Calculated properties

crystal, system, method, remark, result
Si-site W at the symmetric tilt grain boundary with (112) boundary plane and [1-10] tilt axis in C11b WSi2, 1 antisite/0.82 nm², PBEsol, not checked against measurements; the antisite atom relaxes over 1 Å off that site, energy of the solute at its most stable segregation site minus that on a substitutional site in bulk WSi2 -2.68 eV
sulfur on Si sites in the tetragonal WSi2(110) / N-terminated TiN(111) coincidence interface, "substituting for Si on the interface plane, one solute atom per 0.71 nm², matched at 4:9 surface cells, rotated by 0.2°, TiN strained by 1.2% and 0.4%", r²SCAN, "not checked against measurements; an idealized interface, with no sites tried inside the TiN", "solute binding energy relative to a substitutional site in bulk WSi2, negative if bound -1.54 eV"